- interstitial O2 in amorphous In-Ga-O (In:Ga = 3:1): DD-PBE0 (remark: a learned potential made the glass; not checked against measurements, and a related check on crystals missed) standard deviation over sites beside voids of the effective correlation energy U 0.39 eV